We ran DFT-r2SCAN on CuNi2Ta (space group No. 139) and found that its formation enthalpy is -0.19 eV atom⁻¹.
Measurements on GaAs (F-43m) find a formation enthalpy of -17 kcal/mol (298 K). When wurtzite GaAs (space group P63mc) is calculated with DFT-r2SCAN, the formation enthalpy is -0.44 eV atom⁻¹.
We ran DFT-r2SCAN on Si8TaW3 (space group No. 123) and found that its formation enthalpy is -0.32 eV atom⁻¹.
When LiN4 (space group I41/amd) is calculated with r²SCAN+rVV10, the formation enthalpy is -0.17 eV atom⁻¹.
When Ge3MnMoNbZr3 (space group No. 71) is calculated with DFT-r2SCAN, the formation enthalpy is -0.68 eV atom⁻¹.
When Be4Se3S (space group Pmn21) is calculated with DFT-r2SCAN, the formation enthalpy is -0.99 eV atom⁻¹.
We ran DFT-r2SCAN on Sr2BeO3 (space group C2/c) and found that its formation enthalpy is -2.90 eV atom⁻¹.
When CaGe3Tb (space group No. 59) is calculated with DFT-r2SCAN, the formation enthalpy is -0.68 eV atom⁻¹.
We ran r²SCAN+rVV10 on Al3C3Nd (space group No. 160) and found that its formation enthalpy is -0.30 eV atom⁻¹.
When ordered HfZnGe0.5Si0.5 (space group No. 12) is calculated with DFT-r2SCAN, the formation enthalpy is -0.48 eV atom⁻¹.
We ran DFT-PBEsol on Hf3Hg2N5PbSc3 (space group No. 160) and found that its formation enthalpy is -1.44 eV atom⁻¹.
When Al2Ru3 (space group No. 139) is calculated with DFT-r2SCAN, the formation enthalpy is -0.53 eV atom⁻¹.
We ran DFT-r2SCAN on O3RhSc (space group No. 62) and found that its formation enthalpy is -2.35 eV atom⁻¹.
When AuGaO2 (space group No. 166) is calculated with DFT-HSE06, the formation enthalpy is -1.19 eV atom⁻¹.
When NiSe2O7 (space group P21) is calculated with r²SCAN+U+rVV10, the formation enthalpy is -0.78 eV atom⁻¹.
When BaC3F (space group P-3m1) is calculated with DFT-r2SCAN, the formation enthalpy is -1.31 eV atom⁻¹.